First-principles data

Task: estimate the DFT (PBE) result for cubic Ag2O in Pn-3m.
Answer: elastic modulus C11 73.70 GPa, elastic modulus C12 73.58 GPa and elastic modulus C44 -3.07 GPa

Task: estimate the r²SCAN+rVV10 result for CrHO2 in I4/m, #87 (remark: doubtful: it includes the strain energy of another functional's geometry).
Answer: formation energy per atom -1.87 eV atom⁻¹
When Cr2O3(H2O) (phase not stated) is measured, the formation enthalpy is -358 kcal/mol (298 K).

Q: What does revPBE give for LuMg8Rb2Sb8Y in C2/m, #12 (under biaxial strain of +2% in the (001) plane) (remark: doubtful)?
A: The me* is 0.28 m0.

Task: estimate the DFT (PBE) result for the yttrium aluminum gallium nitride YAlGa2N4 in Cm, #8 (remark: doubtful).
Answer: hole effective mass mh* harmonically averaged over directions 0.846 m0